Computed values

bare NiAl(110), surface Ni atom (bonded to 6 Al and 4 Ni, and to Zr of the adsorbate; 0.1 Å below the adsorbate-free surface's top heavy atom) beside intact adsorbed Zr(NMe2)4, coverage 1.08 per nm²; r²SCAN ΔSCF on r²SCAN+rVV10 geometries (remark: its lab check passed, but had no case like this); binding energy Eb of the nickel 2p3/2 level with respect to the Fermi energy after calibration to one experimental line 853.02 eV; binding energy offset of the nickel 2p3/2 photoemission peak from the substrate's own peak 0.15 eV; initial-state contribution to the Ni 2p3/2 core-level shift relative to the substrate peak 0.14 eV; final-state (screening) contribution to the Ni 2p3/2 binding energy shift from the substrate line 0.01 eV
bare NiSi(010), in the setting Pnma, whose b is the shortest axis, surface Ni atom (bonded to 4 Si, and to Cl of the adsorbate; 0.3 Å above the adsorbate-free surface's top heavy atom; one of 2 alike) beside reacted SnCl4 (split into Cl2Sn (on Ni and Si) and 2 × Cl (on Si)), coverage 0.89 per nm²; r²SCAN ΔSCF on r²SCAN+rVV10 geometries (remark: its lab check passed, but had no case like this; the thin slab distorts; the surface is metastable, as it has a lower form; its calibration, in a metal, may not carry over; other products may be lower); binding energy Eb of the nickel 2p3/2 level with respect to the Fermi energy after calibration to one experimental line 852.82 eV